Q: What does DD-PBE0 on HSE06 geometries give for N on As's site next to Se on As's site in zinc-blende GaAs [F-43m] (charge 0, spin 1/2, about Cs symmetry, nucleus: As with 4 Ga at 2.44 to 2.50 Å, 2.5 Å from the atom with the most spin, mean of 2 alike) (remark: this charge is never the stable one; the cell is far too small for this state; rough, as it's sensitive to the k-mesh; the isotropic part lacks core polarization)?
A: The ⁷⁵As isotropic hyperfine coupling constant a_iso is 157 MHz and the ⁷⁵As anisotropic hyperfine constant b (A∥ = a + 2b) is 6.02 MHz.

Q: What does r2SCAN on r2SCAN+rVV10 geometries give for a C atom (bonded to H, O and 2 C) of intact adsorbed AlMe2(OiPr) on 4H-SiC(0001), with one OH on each top Si atom (coverage 1.02 per nm²) (remark: an idealized termination)?
A: The Bader charge on C in the ground state is 0.51 e, the C Bader charge (core-hole state, incl. hole charge) is -0.57 e and the core-hole-induced increase in the adsorbate's Bader electron count (overestimates CT) is 0.09.

Task: estimate the r²SCAN result for a •N≡Ga3 dangling bond with an added H, near the interface of Si3N4 on polar-face GaN (1.0 Å inside GaN from interface 2, Si3N4/GaN on the (000-1) N face) (remark: one site in one model; a lower structure may be missing; not checked against measurements).
Answer: binding energy E_b referenced to an isolated H atom, positive for a bound state, with the defect charge unchanged at 0 4.77 eV, H binding energy E_b (free-atom reference, E_F at the GaN VBM, positive = bound) 4.77 eV, E_b vs. free H atom (E_F = E_v + E_g/2 in GaN, > 0 if bound) 4.42 eV and E_bind(H) (isolated-atom reference, exothermic positive, E_F = E_CBM of GaN) 3.24 eV

Task: estimate the RPBE//r2SCAN+rVV10 result for initially bare α-MoO3(010), after adsorbing 1.5 HCl per nm² (1.29 nm² cell) (remark: the slab may be too thin).
Answer: E_vac(modified) − E_vac(unmodified), each relative to the potential deep in the slab 0.00 eV